| Compound | System | Theory | d(Ir–H) for the bond broken by the reaction [Å] | Mayer bond order for the iridium–hydrogen bond that undergoes cleavage in the reaction | Interatomic distance for the H-H bond made in the reaction [Å] | Bond order (Mayer) of the H-H bond created by the reaction |
|---|---|---|---|---|---|---|
| reactant complex for gas-phase abstraction from IrH(PF<sub>3</sub>)<sub>4</sub> by atomic hydrogen to give Ir(PF<sub>3</sub>)<sub>4</sub> and H<sub>2</sub> | spin multiplicity 2 | ωB97X-D3(BJ) | 1.63 | 0.72 | 3.06 | 0.00 |